DFT results

When a (101) slab of sodium magnesium arsenide NaMgAs (P4/nmm) (slab thickness = 11.2 Å) is calculated with PBEsol, the IP is 4.83 eV.

When the (111) surface of Cs2ZrI6 (Fm-3m) (13.3 Å film) is calculated with PBEsol, the IP is 5.59 eV.

When the (10-10) surface of wurtzite AlP (P63mc) (16.8 Å film) is calculated with vdW-DF-cx, the IP is 5.75 eV.

When a (001) slab of calcium carbide CaC2 (I4/mmm) (slab thickness = 9.5 Å) is calculated with PBEsol, the IP is 6.07 eV.

We ran PBEsol on a (10-10) slab of indium nitride InN (slab thickness = 6.2 Å) and found that its IP is 5.34 eV.

We ran TPSS on a (11-20) slab of ordered Mg0.5Zn0.5O (P3m1) (slab thickness = 9.9 Å) and found that its IP is 5.74 eV.

When a (11-20) slab of ordered Cd0.25Zn0.75S (P3m1) (slab thickness = 9.8 Å) is calculated with r2SCAN, the IP is 6.39 eV.

We ran PBE on a (100) slab of alpha-CdSO4 (slab thickness = 6.6 Å) and found that its IP is 7.62 eV.

When a 2D slab of β-H2NiO2 (layer count 3) is calculated with PW91, the IP is 2.45 eV.

We ran LDA on the (111) surface of C (Fd-3m) (6.2 Å film, hydrogen-capped) and found that its IP is 4.08 eV.

We ran HSE06@PBE on a 2D slab of ordered GaTe0.5Se0.5 (Cm) (thickness 1 layer) (remark: doubtful) and found that its IP is 5.66 eV.

We ran PBEsol+D3 on the (11-20) surface of InGaAlAs3 (P3m1) (4.2 Å film) and found that its IP is 5.40 eV.

We ran PBEsol on a (100) slab of indium aluminum nitride In2AlN3 (Cmc21) (slab thickness = 15.3 Å) and found that its IP is 5.31 eV.

When a (10-10) slab of wurtzite AlAs (slab thickness = 10.3 Å) is calculated with RPBE, the IP is 5.24 eV. As measured, AlAs (F-43m) has an ionisation energy of 6 eV.

We ran PBEsol on the (110) surface of rock-salt CsCl (Fm-3m) (12.2 Å film) and found that its IP is 5.51 eV. As measured, CsCl (Pm-3m) has an ionisation energy of 7.71 eV (photoelectric threshold).

When a (111) slab of Si (H-passivated thin film, t = 9.4 Å) is calculated with PBE, the IP is 4.84 eV.

We ran PBE on a 2D slab of ordered W0.5Mo0.5O3 (Pmn21) (layer count 2) and found that its IP is 8.11 eV.

When a neutral hydrogen-site vacancy in a sheet of LiOH (simulation box of 24 atoms) is calculated with PBE (remark: doubtful), the IP is 5.35 eV.

When a 2D slab of Mo4S6TeSe is calculated with LDA (remark: doubtful), the IP is 6.03 eV.

We ran SCAN on the (0001) surface of β-Si3N4 (P63/m) (7.3 Å film) and found that its IP is 6.01 eV.

We ran LDA on the (010) surface of TlBiCl4 (Cmmm) (5.1 Å film) and found that its IP is 6.65 eV.

When the (001) surface of PbI2 (P42/mnm) (11.8 Å film) is calculated with PBEsol, the IP is 5.86 eV.

We ran PBE0@PBE on a (11-20) slab of lithium calcium aluminum fluoride LiCaAlF6 (P312) (slab thickness = 7.5 Å) and found that its IP is 10.68 eV.

We ran rSCAN on a (001) slab of α-PbO2-type SnO2 (Pbcn) (slab thickness = 10.5 Å) and found that its IP is 7.61 eV. As measured, SnO2 (P42/mnm) has an ionisation energy of 8.6 eV.

We ran PBE on a (110) slab of mercury telluride HgTe (F-43m) (slab thickness = 11.7 Å) and found that its IP is 4.94 eV. In experiments on HgTe (F-43m), the ionisation energy is 5.5 eV (photoelectric threshold).

When a 2D slab of ordered SnS1.5Se0.5 (Pm) (thickness 1 layer) is calculated with r2SCAN+rVV10 (remark: doubtful), the IP is 6.55 eV.

We ran HSE06 on a (11-20) slab of lutetium fluoride LuF3 (P-3m1) (slab thickness = 7.7 Å) and found that its IP is 10.39 eV.

When the (110) surface of MgO (Fm-3m) (7.5 Å film) is calculated with PBE, the IP is 4.62 eV. When MgO (Fm-3m) is measured, the ionisation energy is 6.7 eV (MIES).

We ran PW91 on a 2D slab of molybdenum selenide MoSe2 and found that its IP is 5.36 eV.

When a (11-20) slab of YSeH (P-6m2) (slab thickness = 3.8 Å) is calculated with PBEsol, the IP is 5.61 eV.

We ran PBE on a (10-10) slab of lithium hafnium fluoride Li2HfF6 (P-31m) (slab thickness = 8.6 Å) and found that its IP is 8.64 eV.

When a (010) slab of indium gallium antimonide In2GaSb3 (Imm2) (slab thickness = 13.5 Å) is calculated with HSE03, the IP is 4.70 eV.